Formula & Case & Theory & Remark & Activation barrier (from the adsorbed state) [eV] & Overall barrier (largest rise from any state to a later one) [eV] \\
\hline
low-cristobalite SiO2(101) surface with 4.9 F per 100 Å² & etch step (*O)3SiF + H(g) → (*O)2SiHF + *O• (H• breaking the Si-O back bond, from the Si side), periodic slab with a lateral area of 1.63 nm² & r2SCAN+rVV10 & this method missed its lab check on barriers; a lower path may exist; semilocal DFT tends to lower or remove radicals' barriers; the saddle may be that of another motion & 1.86 & 1.86 \\